Computed values

Zn₃Se₂Te in P3m1 by PET-OMat-S (machine-learned potential) -> formation energy -0.61 eV/atom
LaPt₂Mg₂ intermetallic in P4/mmm by MS2 -> formation energy -0.77 eV/atom